Simulation summary

With B3LYP-D4/C-PCM, we obtain for the third intermediate in the aqueous cleavage of the Si-O bond of Si(NH2)3-OSiH3 (a cluster model of silicon oxynitride) by HF with H3O⁺ (3 further explicit waters, etchant at 1 mol/L, its parts already together, associative path; at this point: adduct) a distance between the central Si and the leaving O of 1.712 Å, a Si–F distance to the incoming group of 1.712 Å and a ∠(new bond, bond to LG) of 93 degrees.
With B3LYP-D4/C-PCM, we obtain for the third intermediate in the aqueous cleavage of the Si-O bond of Si(CH3)(OH)2-OSi(OH)3 (a cluster model of a low-k organosilicate) by HF with H3O⁺ (3 further explicit waters, etchant at 1 mol/L, its parts already together, associative path; at this point: adduct) a distance between the central Si and the leaving O of 2.029 Å, a Si–F distance to the incoming group of 1.695 Å and a ∠(new bond, bond to LG) of 173 degrees.
Calculations on the first intermediate in the aqueous cleavage of the Si-O bond of Si(OH)3-OB(OH)2 (a cluster model of borosilicate glass) by water (helped by H3PO4) (3 further explicit waters, etchant at 1 mol/L, associative path; at this point: adduct) with B3LYP-D4/C-PCM yield a distance between the central Si and the leaving O of 1.737 Å.
With B3LYP-D4/C-PCM, we obtain for intermediate 2 of the Si(OSiH3)2(OH)-OSiH3 + NH2O⁻ reaction in water (Si–O scission, cluster model of SiO2) (3 further explicit waters, etchant at 1 mol/L, associative path; at this point: adduct) a distance between the central Si and the leaving O of 1.798 Å.
With B3LYP-D4/C-PCM, we obtain for the fourth transition state in the aqueous cleavage of the Si-O bond of SiF2-O in the ring SiF2O(SiH2O)3 (a cluster model of SiO2) by HF (3 further explicit waters, etchant at 1 mol/L, associative path; at this point: Si-O breaks) a distance between the central Si and the leaving O of 3.087 Å and an unsigned wavenumber of the imaginary mode of 53 cm-1.
Calculations on the fourth transition state in the aqueous cleavage of the Si-O bond of Si(OH)F2-OSiH3 (a cluster model of SiO2) by acid hydrolysis with H3O⁺ (3 further explicit waters, etchant at 1 mol/L, associative path; at this point: Si-O breaks and H transfer) with B3LYP-D4/C-PCM yield a distance between the central Si and the leaving O of 2.400 Å and an unsigned wavenumber of the imaginary mode of 35 cm-1.
With B3LYP-D4/C-PCM, we obtain for the second intermediate in the aqueous cleavage of the Si-O bond of Si(OH)3-OC2H5 (a cluster model of deposited SiO2) by HF2⁻ (3 further explicit waters, etchant at 1 mol/L, associative path; at this point: adduct) a distance between the central Si and the leaving O of 1.873 Å, a Si–F distance to the incoming group of 1.703 Å and a ∠(new bond, bond to LG) of 179 degrees.
Calculations on the fourth transition state in the aqueous cleavage of the Si-O bond of Si(OSiH3)F2-OSiH3 (a cluster model of SiO2) by F⁻ (3 further explicit waters, etchant at 1 mol/L, associative path; at this point: Si-O breaks) with B3LYP-D4/C-PCM yield a distance between the central Si and the leaving O of 2.487 Å and an unsigned wavenumber of the imaginary mode of 64 cm-1.